DFT results

Within r2SCAN+rVV10, a surface O atom (bonded to Zr, and to Hf of the adsorbate; accepting an H bond from O; 0.4 Å above the adsorbate-free surface's top heavy atom) beside the adsorbed product of the step O-Hf(NEtMe)3* + H2O → O-Hf(NEtMe)2(OH)* + HNEtMe (earlier: Hf(NEtMe)4 binds at O-H and loses NEtMe as HNEtMe) on hydroxylated monoclinic ZrO2(-111), with 4.5 bridging OH per nm² (coverage 0.75 per nm²) (remark: the product may have lower forms) is found to have an oxygen–zirconium bond length of 2.09 Å, an oxygen–hafnium bond distance to the adsorbate of 1.90 Å and a H···A contact length of the accepted hydrogen bond (D = O) of 2.04 Å.